With r2SCAN+D3(BJ), we obtain for C12H10CuN12 (P-1) (-1.5% biaxial strain in the (001) plane) (remark: doubtful) a direction-averaged hole mass m_h (harmonic mean) of 4.060 m0.